rhombohedral Mo1 Se6 Ti3 in R-3 | SevenNet-l3i5 (machine-learned potential) | B0: 66 GPa